{"compound": "gaseous ZrH(NHMe)3", "system": "name: hydridotris(methylamido)zirconium", "method": "binary-encounter-Bethe (BEB) theory on G0W0 levels//ωB97X-D3(BJ)", "remark": "not checked against measurements", "Maxwell-averaged electron ionisation rate coefficient ⟨σv⟩ at Te = 2 eV [m³/s]": 1e-15, "Maxwell-averaged electron ionisation rate coefficient ⟨σv⟩ at Te = 3 eV [m³/s]": 6.8e-15, "Maxwell-averaged electron ionisation rate coefficient ⟨σv⟩ at Te = 5 eV [m³/s]": 3.8e-14, "Maxwell-averaged electron ionisation rate coefficient ⟨σv⟩ at Te = 10 eV [m³/s]": 1.8e-13}
{"compound": "gaseous GaCl2(dmp)", "system": "name: dichloro(3-dimethylaminopropyl)gallium", "method": "binary-encounter-Bethe (BEB) theory on G0W0 levels//ωB97X-D3(BJ)", "remark": "not checked against measurements", "Maxwell-averaged electron ionisation rate coefficient ⟨σv⟩ at Te = 2 eV [m³/s]": 5.6e-16, "Maxwell-averaged electron ionisation rate coefficient ⟨σv⟩ at Te = 3 eV [m³/s]": 5e-15, "Maxwell-averaged electron ionisation rate coefficient ⟨σv⟩ at Te = 5 eV [m³/s]": 3.4e-14, "Maxwell-averaged electron ionisation rate coefficient ⟨σv⟩ at Te = 10 eV [m³/s]": 1.8e-13}
{"compound": "gaseous ZnF(NH2)", "system": "name: amidofluorozinc", "method": "binary-encounter-Bethe (BEB) theory on G0W0 levels//ωB97X-D3(BJ)", "remark": "not checked against measurements", "Maxwell-averaged electron ionisation rate coefficient ⟨σv⟩ at Te = 2 eV [m³/s]": 1.1e-16, "Maxwell-averaged electron ionisation rate coefficient ⟨σv⟩ at Te = 3 eV [m³/s]": 9.4e-16, "Maxwell-averaged electron ionisation rate coefficient ⟨σv⟩ at Te = 5 eV [m³/s]": 6.7e-15, "Maxwell-averaged electron ionisation rate coefficient ⟨σv⟩ at Te = 10 eV [m³/s]": 3.8e-14}
{"compound": "gaseous Pd(NH2)(hfac)", "system": "name: amido(hexafluoroacetylacetonato)palladium", "method": "binary-encounter-Bethe (BEB) theory on Hartree-Fock orbitals with an ωB97M-V threshold", "remark": "not checked against measurements", "Maxwell-averaged electron ionisation rate coefficient ⟨σv⟩ at Te = 2 eV [m³/s]": 2.6e-16, "Maxwell-averaged electron ionisation rate coefficient ⟨σv⟩ at Te = 3 eV [m³/s]": 2.2e-15, "Maxwell-averaged electron ionisation rate coefficient ⟨σv⟩ at Te = 5 eV [m³/s]": 1.6e-14, "Maxwell-averaged electron ionisation rate coefficient ⟨σv⟩ at Te = 10 eV [m³/s]": 1e-13}
{"compound": "gaseous GeCl2(py)", "system": "name: dichloro(pyridine)germanium", "method": "binary-encounter-Bethe (BEB) theory on G0W0 levels//ωB97X-D3(BJ)", "remark": "not checked against measurements", "Maxwell-averaged electron ionisation rate coefficient ⟨σv⟩ at Te = 2 eV [m³/s]": 8.2e-16, "Maxwell-averaged electron ionisation rate coefficient ⟨σv⟩ at Te = 3 eV [m³/s]": 6.2e-15, "Maxwell-averaged electron ionisation rate coefficient ⟨σv⟩ at Te = 5 eV [m³/s]": 3.7e-14, "Maxwell-averaged electron ionisation rate coefficient ⟨σv⟩ at Te = 10 eV [m³/s]": 1.8e-13}
{"compound": "gaseous SnMe3(tBu)", "system": "name: (tert-butyl)trimethyltin", "method": "binary-encounter-Bethe (BEB) theory on G0W0 levels//ωB97X-D3(BJ)", "remark": "not checked against measurements", "Maxwell-averaged electron ionisation rate coefficient ⟨σv⟩ at Te = 2 eV [m³/s]": 7.1e-16, "Maxwell-averaged electron ionisation rate coefficient ⟨σv⟩ at Te = 3 eV [m³/s]": 5.7e-15, "Maxwell-averaged electron ionisation rate coefficient ⟨σv⟩ at Te = 5 eV [m³/s]": 3.7e-14, "Maxwell-averaged electron ionisation rate coefficient ⟨σv⟩ at Te = 10 eV [m³/s]": 1.9e-13}
{"compound": "gaseous BeH2", "system": "name: beryllium dihydride", "method": "binary-encounter-Bethe (BEB) theory on G0W0 levels//ωB97X-D3(BJ)", "remark": "not checked against measurements", "Maxwell-averaged electron ionisation rate coefficient ⟨σv⟩ at Te = 2 eV [m³/s]": 6.4e-17, "Maxwell-averaged electron ionisation rate coefficient ⟨σv⟩ at Te = 3 eV [m³/s]": 6.5e-16, "Maxwell-averaged electron ionisation rate coefficient ⟨σv⟩ at Te = 5 eV [m³/s]": 4.7e-15, "Maxwell-averaged electron ionisation rate coefficient ⟨σv⟩ at Te = 10 eV [m³/s]": 2.4e-14}
{"compound": "gaseous TeHCl", "system": "name: chlorohydridotellurium", "method": "binary-encounter-Bethe (BEB) theory on G0W0 levels//ωB97X-D3(BJ)", "remark": "not checked against measurements", "Maxwell-averaged electron ionisation rate coefficient ⟨σv⟩ at Te = 2 eV [m³/s]": 5e-16, "Maxwell-averaged electron ionisation rate coefficient ⟨σv⟩ at Te = 3 eV [m³/s]": 3.4e-15, "Maxwell-averaged electron ionisation rate coefficient ⟨σv⟩ at Te = 5 eV [m³/s]": 1.8e-14, "Maxwell-averaged electron ionisation rate coefficient ⟨σv⟩ at Te = 10 eV [m³/s]": 8.1e-14}
{"compound": "gaseous LuI3", "system": "name: lutetium triiodide", "method": "binary-encounter-Bethe (BEB) theory on G0W0 levels//ωB97X-D3(BJ)", "remark": "not checked against measurements", "Maxwell-averaged electron ionisation rate coefficient ⟨σv⟩ at Te = 2 eV [m³/s]": 1.1e-15, "Maxwell-averaged electron ionisation rate coefficient ⟨σv⟩ at Te = 3 eV [m³/s]": 7.8e-15, "Maxwell-averaged electron ionisation rate coefficient ⟨σv⟩ at Te = 5 eV [m³/s]": 4.4e-14, "Maxwell-averaged electron ionisation rate coefficient ⟨σv⟩ at Te = 10 eV [m³/s]": 1.9e-13}
{"compound": "gaseous Cu(Me-amd)2", "system": "name: bis(N,N'-dimethylacetamidinato)copper", "method": "binary-encounter-Bethe (BEB) theory on Hartree-Fock orbitals with an ωB97M-V threshold", "remark": "not checked against measurements", "Maxwell-averaged electron ionisation rate coefficient ⟨σv⟩ at Te = 2 eV [m³/s]": 1.3e-15, "Maxwell-averaged electron ionisation rate coefficient ⟨σv⟩ at Te = 3 eV [m³/s]": 7.6e-15, "Maxwell-averaged electron ionisation rate coefficient ⟨σv⟩ at Te = 5 eV [m³/s]": 4.2e-14, "Maxwell-averaged electron ionisation rate coefficient ⟨σv⟩ at Te = 10 eV [m³/s]": 2.1e-13}
{"compound": "gaseous ZrF2(NH2)", "system": "name: amidodifluorozirconium", "method": "binary-encounter-Bethe (BEB) theory on G0W0 levels//ωB97X-D3(BJ)", "remark": "not checked against measurements", "Maxwell-averaged electron ionisation rate coefficient ⟨σv⟩ at Te = 2 eV [m³/s]": 5.5e-16, "Maxwell-averaged electron ionisation rate coefficient ⟨σv⟩ at Te = 3 eV [m³/s]": 2.9e-15, "Maxwell-averaged electron ionisation rate coefficient ⟨σv⟩ at Te = 5 eV [m³/s]": 1.5e-14, "Maxwell-averaged electron ionisation rate coefficient ⟨σv⟩ at Te = 10 eV [m³/s]": 6.7e-14}
{"compound": "gaseous BHEt", "system": "name: ethylhydridoboron", "method": "binary-encounter-Bethe (BEB) theory on G0W0 levels//ωB97X-D3(BJ)", "remark": "not checked against measurements", "Maxwell-averaged electron ionisation rate coefficient ⟨σv⟩ at Te = 2 eV [m³/s]": 3.3e-16, "Maxwell-averaged electron ionisation rate coefficient ⟨σv⟩ at Te = 3 eV [m³/s]": 2.2e-15, "Maxwell-averaged electron ionisation rate coefficient ⟨σv⟩ at Te = 5 eV [m³/s]": 1.3e-14, "Maxwell-averaged electron ionisation rate coefficient ⟨σv⟩ at Te = 10 eV [m³/s]": 6.3e-14}